compound; symmetry; system; method; remark; result
GaN; -; Va_N–Sc_Ga pair, spin state with total moment 1 μB for defect charge +2 and 0 μB for defect charge +1; HSE06; -; "(2+/+) level relative to the valence band maximum 0.38 eV; (2+/+) level's depth below the conduction band minimum 2.83 eV"
2H-WSe2; P63/mmc, no. 194; As_W center; HSE06; this method missed its lab check; "(0/−) level relative to the valence band maximum 0.56 eV; (0/−) level's depth below the conduction band minimum 0.95 eV"
Bi_S defect in a free-standing 2H-MoS2 monolayer; -; -; rev-vdW-DF2; such values missed their lab check; "(+/0) level relative to the valence band maximum -0.07 eV; (+/0) level's depth below the conduction band minimum 1.80 eV; charge-state transition energy E(+1/0) on the absolute vacuum scale -6.23 eV; (0/−) level relative to the valence band maximum 0.85 eV; (0/−) level's depth below the conduction band minimum 0.88 eV; charge-state transition energy E(0/-1) on the absolute vacuum scale -5.31 eV"
sapphire (Al2O3); -; Va_O–Va_O pair, lowest-energy configuration for each charge state; HSE06; not checked against measurements; "(2+/+) level relative to the valence band maximum 3.75 eV; pressure coefficient of the (+2/+1) transition level relative to the valence band maximum -20 meV/GPa; pressure coefficient of EC − ε(+2/+1) 71 meV/GPa"
monoclinic HfO2; P21/c, no. 14; Ag_Hf center; r2SCAN with HSE06 band edges; "less sure for a partly filled d or f shell; the host's gap may be too narrow"; "(2−/3−) level relative to the valence band maximum 3.04 eV; (2−/3−) level's depth below the conduction band minimum 2.65 eV"
bixbyite In2O3; Ia-3; Ir on In's site, on the 8a site with 6 O neighbours at a mean 2.18 Å; DD-RSH-CAM; "spin-orbit coupling matters here, and is left out; less sure for a partly filled d or f shell; the carriers may be the host's own; a charge may not be stable; the host's gap may be too wide"; "(4+/2+) level relative to the valence band maximum 0.90 eV; (4+/2+) level's depth below the conduction band minimum 2.78 eV"
substitutional defect Zn_Sn in an unsupported 1T-SnS2 sheet one monolayer thick; -; -; dielectric-dependent range-separated hybrid r2SCAN; "one charge is never the lowest in HSE06 (negative U); such values missed their lab check"; "(0/−) level relative to the valence band maximum 2.45 eV; (0/−) level's depth below the conduction band minimum 1.13 eV; charge-state transition energy E(0/-1) on the absolute vacuum scale -5.57 eV; (−/2−) level relative to the valence band maximum 2.34 eV; (−/2−) level's depth below the conduction band minimum 1.25 eV; charge-state transition energy E(-1/-2) on the absolute vacuum scale -5.69 eV"
Bi adatom on free-standing monolayer black phosphorus; -; -; dielectric-dependent range-separated hybrid r2SCAN; such values missed their lab check; "(+/0) level relative to the valence band maximum 0.96 eV; (+/0) level's depth below the conduction band minimum 1.19 eV; charge-state transition energy E(+1/0) on the absolute vacuum scale -4.79 eV; (0/−) level relative to the valence band maximum 1.85 eV; (0/−) level's depth below the conduction band minimum 0.30 eV; charge-state transition energy E(0/-1) on the absolute vacuum scale -3.91 eV"